First-principles data

revTPSS run on Sn₂SiSSe₅ [P3m1] (remark: doubtful: the gap is so narrow that the bands may be inverted) finished: mean electron effective mass = 0.49 m_e
rMS-RPBEl run on FeCo₇ [Cmmm] finished: density of states within about 0.2 eV of the Fermi level = 0.610 states/eV per atom, spin polarisation near the Fermi level = -52.29 %, largest spin moment on one atom = 2.778 μB
hybrid DFT (HSE06) run on LaCdPS [R-3m], on the lattice of LaZnPS finished: computed smallest direct gap = 1.980 eV
HSE12s run on CaEuMg₄Cu₄ [P1̄] finished: computed band gap = 0.00 eV
DFT (PBEsol) run on AgCrF₅ [Immm], spin polarization neglected finished: volume = 14.5 Å³/atom
optPBE-vdW run on Au₄Cu₃ [I4/mmm] finished: density of states within about 0.2 eV of the Fermi level = 0.300 states/eV per atom
r2SCAN+D3(BJ) run on C₁₄H₁₆Ag₂N₆O₈ [P1̄] finished: lowest optical phonon at the zone centre (negative if imaginary) = -59.24 cm⁻¹
TPSS run on RhCo₆Pt [P6̄m2] finished: net magnetic moment = 1.42 μB/atom